Computed values

a-HfO2 with an OH site density of 6.7 sites/nm², reaction Hf(NMe2)4 → HfC8H24N4(H)* (in which the surface's O-H bond parts, with what it took from the surface in brackets; Hf(NMe2)4 = tetrakis(dimethylamido)hafnium) at a full inhibitor layer of benzenethiol (bound by PhSH + OH* → C6H5S* + H2O; 4.2 per nm²), 1.19 nm² periodic slab, gas held at 10 Pa by transition-state theory on r2SCAN+rVV10 (remark: not checked against measurements; an unconfirmed saddle; one patch of a glass that a learned potential made; other bonds change too; with estimated vibrations) => Arrhenius parameter Ea for the rate constant from the adsorbed state at 250 °C 2.33 eV, log10 of the forward prefactor in s⁻¹ at 250 °C, with the adsorbed state as the initial state 9.9, log10(k/s⁻¹) from the adsorbed state at 250 °C -12.5, log₁₀ of the forward reaction rate per surface site (s⁻¹) at 250 °C, back reaction ignored -21.4
methylated a-SiO2 slab modeling SiOCH, bearing 2.8 Si-CH3 groups and 1.4 OH groups per nm², reaction O-H* + butanal → O-(butanal·H)*, 1.45 nm² periodic slab, gas held at 10 Pa by transition-state theory on r2SCAN+rVV10 (remark: this method missed its lab check on sticking probabilities; one patch of a glass that a learned potential made; the slab may have a lower form) => Arrhenius parameter Ea for the rate constant from the adsorbed state at 250 °C 1.70 eV, log10 of the forward prefactor in s⁻¹ at 250 °C, with the adsorbed state as the initial state 12.2, log10(k/s⁻¹) from the adsorbed state at 250 °C -4.2, log10 kr (reverse reaction, kr in s⁻¹) at 250 °C -2.3, log₁₀ of the forward reaction rate per surface site (s⁻¹) at 250 °C, back reaction ignored -10.1
a-Al2O3 with an OH site density of 7.2 sites/nm², reaction [C6H6N]* + Mo(C6H6)2 → [C6H6N]Mo(C6H6)* + C6H6 at a full inhibitor layer of aniline (bound by aniline + OH* → C6H6N* + H2O; 4.5 per nm²), 1.11 nm² periodic slab, gas held at 10 Pa by transition-state theory on rev-vdW-DF2//r2SCAN+rVV10 (remark: not checked against measurements; a higher saddle may lie on the way; from a constrained structure, not a true saddle; one patch of a glass that a learned potential made; the slab has a lower form; with estimated vibrations) => Arrhenius parameter Ea for the rate constant from the adsorbed state at 250 °C 5.53 eV, log10(k/s⁻¹) from the adsorbed state at 250 °C -39.8, log10 kr (reverse reaction, kr in s⁻¹) at 250 °C -16.3
bare TiN(100) slab, reaction TiCl4 → TiCl3* + Cl* at a full inhibitor layer of acetic acid (bound by AcOH → C2H3O2* + ½ H2; 5.6 per nm²), less one molecule per cell,, 1.78 nm² periodic slab, gas held at 10 Pa by transition-state theory on rev-vdW-DF2//r2SCAN+rVV10 (remark: not checked against measurements; from a constrained structure, not a true saddle; with estimated vibrations) => Arrhenius parameter Ea for the rate constant from the adsorbed state at 250 °C 0.57 eV, log10(k/s⁻¹) from the adsorbed state at 250 °C 7.6, log10 kr (reverse reaction, kr in s⁻¹) at 250 °C 11.1, log₁₀ of the forward reaction rate per surface site (s⁻¹) at 250 °C, back reaction ignored 4.2
bare Mo(110), reaction MoCp2H2 → C10H11Mo* + H* (by C-H scission; MoCp2H2 = bis(cyclopentadienyl)dihydridomolybdenum) at a full inhibitor layer of aniline (bound by aniline → C6H6N* + ½ H2; 2.6 per nm²), 1.54 nm² cell, gas at 10 Pa by transition-state theory on rev-vdW-DF2//r2SCAN+rVV10 (remark: not checked against measurements; an upper limit; from a constrained structure, not a true saddle; the true top may be higher; with estimated vibrations) => Arrhenius parameter Ea for the rate constant from the adsorbed state at 250 °C 2.06 eV, log10(k/s⁻¹) from the adsorbed state at 250 °C -7.9, log10 of the probability of reaction per gas-surface collision at 250 °C -19.5
bare W(110), reaction Ru(EtCp)2 → C14H17Ru* + H* (by C-H scission; Ru(EtCp)2 = bis(ethylcyclopentadienyl)ruthenium) at a full inhibitor layer of bis(dimethylamino)dimethylsilane (bound by SiMe2(NMe2)2 → SiC4H12N* + C2H6N*; 1.3 per nm²), less one molecule per cell,, 1.48 nm² cell, gas at 10 Pa by transition-state theory on rev-vdW-DF2//r2SCAN+rVV10 (remark: not checked against measurements; with estimated vibrations) => Arrhenius parameter Ea for the rate constant from the adsorbed state at 250 °C 0.59 eV, log10(k/s⁻¹) from the adsorbed state at 250 °C 7.4, log10 kr (reverse reaction, kr in s⁻¹) at 250 °C 4.4, log10 of the probability of reaction per gas-surface collision at 250 °C 0.0
OH/NH-covered β-Si3N4(0001), with 6.0 OH nm⁻² and 6.0 NH nm⁻², reaction O-H* + MoCl5 → O-MoCl4* + HCl, 1.50 nm² periodic slab, gas held at 10 Pa by transition-state theory on HSE06-D3(BJ)//r2SCAN+rVV10 (remark: r2SCAN+rVV10 missed its lab check on sticking probabilities; a higher saddle may lie on the way; includes a surface proton's move; the slab has a lower form) => Arrhenius parameter Ea for the rate constant from the adsorbed state at 250 °C 1.65 eV, log10(k/s⁻¹) from the adsorbed state at 250 °C -2.7
pristine Ru(0001), reaction SiMe2(C2H4CF3)(NMe2) → C7H15F3NSi* + H* (by C-H scission; SiMe2(C2H4CF3)(NMe2) = (dimethylamino)dimethyl(3,3,3-trifluoropropyl)silane), 1.01 nm² periodic slab, gas held at 10 Pa by transition-state theory on rev-vdW-DF2//r2SCAN+rVV10 (remark: this method missed its lab check on sticking probabilities; crowded by its periodic images) => Arrhenius parameter Ea for the rate constant from the adsorbed state at 250 °C 0.22 eV, log10(k/s⁻¹) from the adsorbed state at 250 °C 10.2, log10 kr (reverse reaction, kr in s⁻¹) at 250 °C 3.0, log10 of the probability of reaction per gas-surface collision at 250 °C 0.0
pristine Cu(111), reaction [C2H5S]* + Ru(tmm)(CO)3 → [C2H5S]Ru(tmm)(CO)2* + CO (Ru(tmm)(CO)3 = tricarbonyl(trimethylenemethane)ruthenium) at a full inhibitor layer of ethanethiol (bound by EtSH → C2H5S* + ½ H2; 6.1 per nm²), less one molecule per cell,, 1.48 nm² periodic slab, gas held at 10 Pa by transition-state theory on rev-vdW-DF2//r2SCAN+rVV10 (remark: not checked against measurements; from a constrained structure, not a true saddle; with estimated vibrations) => Arrhenius parameter Ea for the rate constant from the adsorbed state at 250 °C 2.05 eV, log10(k/s⁻¹) from the adsorbed state at 250 °C -6.8, log10 kr (reverse reaction, kr in s⁻¹) at 250 °C 7.3, log10 of the probability of reaction per gas-surface collision at 250 °C -21.2